Calculated properties

- tetragonal Ti2ZnGa (space group P4/mmm): DFT-PBEsol direction-averaged ρλ 10.08 10⁻¹⁶ Ω m², resistivity–mean free path product in the basal plane 8.138 10⁻¹⁶ Ω m², (ρλ)_c 19.24 10⁻¹⁶ Ω m², isotropic Poisson ratio (VRH) 0.289, longitudinal wave speed cL in a polycrystal 5.694 km/s, vt (polycrystal) 3.100 km/s
- tetragonal PtAgCu2 (space group I4/mmm): DFT-PBEsol direction-averaged ρλ 10.64 10⁻¹⁶ Ω m², resistivity–mean free path product in the basal plane 12.13 10⁻¹⁶ Ω m², (ρλ)_c 8.541 10⁻¹⁶ Ω m², isotropic Poisson ratio (VRH) 0.365, longitudinal wave speed cL in a polycrystal 4.383 km/s, vt (polycrystal) 2.018 km/s
- SrMg2Cu (space group R3m): DFT-PBEsol direction-averaged ρλ 12.49 10⁻¹⁶ Ω m², resistivity–mean free path product in the basal plane 11.02 10⁻¹⁶ Ω m², (ρλ)_c 17.06 10⁻¹⁶ Ω m², isotropic Poisson ratio (VRH) 0.310, longitudinal wave speed cL in a polycrystal 3.854 km/s, vt (polycrystal) 2.023 km/s
- tetragonal HfTiAuCu (space group P4mm): DFT-PBEsol direction-averaged ρλ 12.14 10⁻¹⁶ Ω m², resistivity–mean free path product in the basal plane 10.66 10⁻¹⁶ Ω m², (ρλ)_c 16.84 10⁻¹⁶ Ω m², isotropic Poisson ratio (VRH) 0.304, longitudinal wave speed cL in a polycrystal 4.431 km/s, vt (polycrystal) 2.353 km/s
- tetragonal TiCuAl2 (space group P4/mmm): DFT-PBEsol direction-averaged ρλ 13.09 10⁻¹⁶ Ω m², resistivity–mean free path product in the basal plane 15.66 10⁻¹⁶ Ω m², (ρλ)_c 9.853 10⁻¹⁶ Ω m², isotropic Poisson ratio (VRH) 0.235, longitudinal wave speed cL in a polycrystal 6.985 km/s, vt (polycrystal) 4.111 km/s
- tetragonal Hf2PdCu (space group P4/mmm): DFT-PBEsol direction-averaged ρλ 9.131 10⁻¹⁶ Ω m², resistivity–mean free path product in the basal plane 9.451 10⁻¹⁶ Ω m², (ρλ)_c 8.551 10⁻¹⁶ Ω m², isotropic Poisson ratio (VRH) 0.385, longitudinal wave speed cL in a polycrystal 3.996 km/s, vt (polycrystal) 1.727 km/s
- tetragonal TiPdIrAu (space group I-4m2): DFT-PBEsol direction-averaged ρλ 13.52 10⁻¹⁶ Ω m², resistivity–mean free path product in the basal plane 17.92 10⁻¹⁶ Ω m², (ρλ)_c 9.065 10⁻¹⁶ Ω m², isotropic Poisson ratio (VRH) 0.330, longitudinal wave speed cL in a polycrystal 4.816 km/s, vt (polycrystal) 2.425 km/s
- hexagonal VPdS2 (space group P-6m2): DFT-PBEsol direction-averaged ρλ 17.21 10⁻¹⁶ Ω m², resistivity–mean free path product in the basal plane 15.28 10⁻¹⁶ Ω m², (ρλ)_c 23.04 10⁻¹⁶ Ω m², isotropic Poisson ratio (VRH) 0.300, longitudinal wave speed cL in a polycrystal 5.929 km/s, vt (polycrystal) 3.168 km/s
- cubic SrLaAgIn (space group F-43m): DFT (r2SCAN) (remark: doubtful) direction-averaged ρλ 16.44 10⁻¹⁶ Ω m²
- BaAg2Zn (space group R-3m): DFT-PBEsol direction-averaged ρλ 14.43 10⁻¹⁶ Ω m², resistivity–mean free path product in the basal plane 12.07 10⁻¹⁶ Ω m², (ρλ)_c 23.68 10⁻¹⁶ Ω m², isotropic Poisson ratio (VRH) 0.315, longitudinal wave speed cL in a polycrystal 3.177 km/s, vt (polycrystal) 1.652 km/s
- tetragonal Zr2VC2N (space group I4/mmm), fixed Zr2TaC2N cell: DFT-PBEsol direction-averaged ρλ 9.984 10⁻¹⁶ Ω m², resistivity–mean free path product in the basal plane 10.49 10⁻¹⁶ Ω m², (ρλ)_c 9.109 10⁻¹⁶ Ω m²
- SrMg2Y (space group P4/mmm): DFT-PBEsol direction-averaged ρλ 17.34 10⁻¹⁶ Ω m², resistivity–mean free path product in the basal plane 14.50 10⁻¹⁶ Ω m², (ρλ)_c 28.50 10⁻¹⁶ Ω m², isotropic Poisson ratio (VRH) 0.269
- tetragonal TiPdRhGa (space group I-4m2): DFT-PBEsol direction-averaged ρλ 43.48 10⁻¹⁶ Ω m², resistivity–mean free path product in the basal plane 69.38 10⁻¹⁶ Ω m², (ρλ)_c 24.90 10⁻¹⁶ Ω m², isotropic Poisson ratio (VRH) 0.346
- tetragonal HfPt2 (space group I4/mmm): DFT-PBEsol direction-averaged ρλ 12.18 10⁻¹⁶ Ω m², resistivity–mean free path product in the basal plane 11.60 10⁻¹⁶ Ω m², (ρλ)_c 13.56 10⁻¹⁶ Ω m², isotropic Poisson ratio (VRH) 0.401
- WMoPt2 (space group P4/mmm): DFT-PBEsol direction-averaged ρλ 7.475 10⁻¹⁶ Ω m², resistivity–mean free path product in the basal plane 6.779 10⁻¹⁶ Ω m², (ρλ)_c 9.405 10⁻¹⁶ Ω m², isotropic Poisson ratio (VRH) 0.280, longitudinal wave speed cL in a polycrystal 5.331 km/s, vt (polycrystal) 2.948 km/s
- tetragonal MgNbGa2 (space group P4/mmm): DFT-PBEsol direction-averaged ρλ 10.53 10⁻¹⁶ Ω m², resistivity–mean free path product in the basal plane 11.41 10⁻¹⁶ Ω m², (ρλ)_c 9.125 10⁻¹⁶ Ω m², isotropic Poisson ratio (VRH) 0.281, longitudinal wave speed cL in a polycrystal 5.284 km/s, vt (polycrystal) 2.915 km/s
- hexagonal SrPdTe (space group P-6m2): DFT-PBEsol direction-averaged ρλ 76.89 10⁻¹⁶ Ω m², resistivity–mean free path product in the basal plane 77.09 10⁻¹⁶ Ω m², (ρλ)_c 76.48 10⁻¹⁶ Ω m², isotropic Poisson ratio (VRH) 0.310, longitudinal wave speed cL in a polycrystal 3.750 km/s, vt (polycrystal) 1.967 km/s
- tetragonal ZrAgAl2 (space group P4/mmm): DFT-PBEsol direction-averaged ρλ 15.27 10⁻¹⁶ Ω m², resistivity–mean free path product in the basal plane 19.06 10⁻¹⁶ Ω m², (ρλ)_c 10.92 10⁻¹⁶ Ω m², isotropic Poisson ratio (VRH) 0.264, longitudinal wave speed cL in a polycrystal 5.757 km/s, vt (polycrystal) 3.262 km/s
- tetragonal HfRh2Pd (space group P4/mmm): DFT-PBEsol direction-averaged ρλ 8.251 10⁻¹⁶ Ω m², resistivity–mean free path product in the basal plane 7.885 10⁻¹⁶ Ω m², (ρλ)_c 9.095 10⁻¹⁶ Ω m², isotropic Poisson ratio (VRH) 0.284, longitudinal wave speed cL in a polycrystal 5.335 km/s, vt (polycrystal) 2.930 km/s
- ZrRhPdAl (space group I-4m2): DFT-PBEsol direction-averaged ρλ 42.40 10⁻¹⁶ Ω m², resistivity–mean free path product in the basal plane 53.92 10⁻¹⁶ Ω m², (ρλ)_c 29.71 10⁻¹⁶ Ω m², isotropic Poisson ratio (VRH) 0.385
- tetragonal Cu3Ni (space group I4/mmm), fixed Cu3Al cell: DFT-PBEsol direction-averaged ρλ 8.332 10⁻¹⁶ Ω m², resistivity–mean free path product in the basal plane 8.607 10⁻¹⁶ Ω m², (ρλ)_c 7.831 10⁻¹⁶ Ω m²
- trigonal WMoN2 (space group P3m1): DFT-PBEsol direction-averaged ρλ 9.088 10⁻¹⁶ Ω m², resistivity–mean free path product in the basal plane 10.78 10⁻¹⁶ Ω m², (ρλ)_c 6.919 10⁻¹⁶ Ω m², isotropic Poisson ratio (VRH) 0.382, longitudinal wave speed cL in a polycrystal 6.040 km/s, vt (polycrystal) 2.642 km/s
- tetragonal TaNiGa (space group I4mm): DFT-PBEsol direction-averaged ρλ 10.64 10⁻¹⁶ Ω m², resistivity–mean free path product in the basal plane 10.61 10⁻¹⁶ Ω m², (ρλ)_c 10.71 10⁻¹⁶ Ω m², isotropic Poisson ratio (VRH) 0.323, longitudinal wave speed cL in a polycrystal 4.918 km/s, vt (polycrystal) 2.515 km/s
- WRu2In (space group P4/mmm): DFT-PBEsol direction-averaged ρλ 7.217 10⁻¹⁶ Ω m², resistivity–mean free path product in the basal plane 7.155 10⁻¹⁶ Ω m², (ρλ)_c 7.342 10⁻¹⁶ Ω m², isotropic Poisson ratio (VRH) 0.326, longitudinal wave speed cL in a polycrystal 4.960 km/s, vt (polycrystal) 2.523 km/s
- tetragonal TaIr2Ga (space group I4/mmm): DFT-PBEsol direction-averaged ρλ 26.80 10⁻¹⁶ Ω m², resistivity–mean free path product in the basal plane 45.71 10⁻¹⁶ Ω m², (ρλ)_c 14.66 10⁻¹⁶ Ω m², isotropic Poisson ratio (VRH) 0.356, longitudinal wave speed cL in a polycrystal 4.726 km/s, vt (polycrystal) 2.232 km/s
- tetragonal PtRhAl2 (space group I-4m2): DFT-PBEsol direction-averaged ρλ 10.75 10⁻¹⁶ Ω m², resistivity–mean free path product in the basal plane 9.819 10⁻¹⁶ Ω m², (ρλ)_c 13.25 10⁻¹⁶ Ω m², isotropic Poisson ratio (VRH) 0.418
- tetragonal YScSe2 (space group P4/mmm): DFT-PBEsol direction-averaged ρλ 9.851 10⁻¹⁶ Ω m², resistivity–mean free path product in the basal plane 9.824 10⁻¹⁶ Ω m², (ρλ)_c 9.907 10⁻¹⁶ Ω m², isotropic Poisson ratio (VRH) 0.312, longitudinal wave speed cL in a polycrystal 4.951 km/s, vt (polycrystal) 2.585 km/s
- tetragonal NiAgCu2 (space group I-4m2): DFT-PBEsol direction-averaged ρλ 8.342 10⁻¹⁶ Ω m², resistivity–mean free path product in the basal plane 8.621 10⁻¹⁶ Ω m², (ρλ)_c 7.836 10⁻¹⁶ Ω m², isotropic Poisson ratio (VRH) 0.363, longitudinal wave speed cL in a polycrystal 4.860 km/s, vt (polycrystal) 2.256 km/s
- ScNi2Al (space group P4/mmm): DFT-PBEsol direction-averaged ρλ 8.310 10⁻¹⁶ Ω m², resistivity–mean free path product in the basal plane 8.946 10⁻¹⁶ Ω m², (ρλ)_c 7.274 10⁻¹⁶ Ω m², isotropic Poisson ratio (VRH) 0.349, longitudinal wave speed cL in a polycrystal 5.878 km/s, vt (polycrystal) 2.827 km/s
- MgAgZn2 (space group I4/mmm): DFT-PBEsol direction-averaged ρλ 10.99 10⁻¹⁶ Ω m², resistivity–mean free path product in the basal plane 9.900 10⁻¹⁶ Ω m², (ρλ)_c 14.11 10⁻¹⁶ Ω m², isotropic Poisson ratio (VRH) 0.343, longitudinal wave speed cL in a polycrystal 4.128 km/s, vt (polycrystal) 2.016 km/s
- rhombohedral HfZrSiP (space group R3m): DFT-PBEsol direction-averaged ρλ 13.63 10⁻¹⁶ Ω m², resistivity–mean free path product in the basal plane 15.98 10⁻¹⁶ Ω m², (ρλ)_c 10.52 10⁻¹⁶ Ω m², isotropic Poisson ratio (VRH) 0.354, longitudinal wave speed cL in a polycrystal 5.049 km/s, vt (polycrystal) 2.398 km/s
- cubic SrLaAgAl (space group F-43m), fixed SrLaAgSn cell: DFT-PBEsol (remark: doubtful) direction-averaged ρλ 16.26 10⁻¹⁶ Ω m²